When the (100) surface of HfTiGe2Si2 (space group C2) (8.7 Å film) is calculated with LDA (remark: doubtful: it includes the strain energy of another functional's geometry), the surface formation energy is 1.85 J/m².
When the (110) surface of fluorite-type PtGa2 (space group Fm-3m) (8.4 Å film) is calculated with PET-MAD-S 1.6 (machine-learned potential), the surface formation energy is 1.08 J/m².
We ran SevenNet-0 (machine-learned potential) on ilmenite-type zinc tin trioxide(0001) (4.8 Å film) and found that its surface formation energy is 0.32 J/m².
We ran PBEsol on NiPtSi2(010) (space group Pmc21, orthorhombic) (17.6 Å film) (remark: doubtful: it includes the strain energy of another functional's geometry) and found that its surface formation energy is 2.46 J/m².
We ran revTPSS on GeSiO4(110) (space group C2221, orthorhombic) (15.2 Å film) (remark: doubtful: it includes the strain energy of another functional's geometry) and found that its surface formation energy is 0.84 J/m².
When In4CuAg(100) (space group I422, tetragonal) (13.7 Å film) is calculated with PBE+D3(BJ) (remark: doubtful: it includes the strain energy of another functional's geometry), the surface formation energy is 0.90 J/m².
We ran PBEsol on VNb2HfC4(11-20) (space group R3m, rhombohedral) (7.9 Å film) (remark: doubtful: it includes the strain energy of another functional's geometry) and found that its surface formation energy is 3.45 J/m².
When Ni2GeSi(100) (space group P21, monoclinic) (4.6 Å film) is calculated with LDA (remark: doubtful: it includes the strain energy of another functional's geometry), the surface formation energy is 1.03 J/m².
We ran MACE-MPA-0 (machine-learned potential) on the (100) surface of TaWGe4 (space group Cmmm) (9.4 Å film) and found that its surface formation energy is 1.31 J/m².
We ran PET-OMat-S (machine-learned potential) on the (101) surface of NiS (space group P42/mmc) (14.2 Å film) and found that its surface formation energy is 0.65 J/m².
When the (100) surface of GeSc2Te4 (space group I-4m2) (8.7 Å film) is calculated with PBEsol, the surface formation energy is 0.36 J/m².
We ran PET-OMat-S (machine-learned potential) on the (010) surface of MgCd2ZnTe4 (space group Cm) (4.6 Å film) and found that its surface formation energy is 0.18 J/m².
When AlBN2(11-20) (space group P3m1, trigonal) (7.1 Å film) is calculated with PBEsol, the surface formation energy is 1.18 J/m².
When Al2NP(11-20) (space group R-3m, rhombohedral) (4.7 Å film) is calculated with LDA (remark: doubtful: it includes the strain energy of another functional's geometry), the surface formation energy is 1.28 J/m².
We ran SevenNet-l3i5 (machine-learned potential) on the (10-10) surface of Mg3Cd3S3Te2Se (space group P31m) (6.5 Å film) and found that its surface formation energy is 0.30 J/m².
When cubic gallium monophosphide(110) (13.5 Å film) is calculated with SevenNet-0 (machine-learned potential), the surface formation energy is 0.69 J/m². When it is measured, the surface energy is 1.9 J/m² (zinc-blende, (110) face).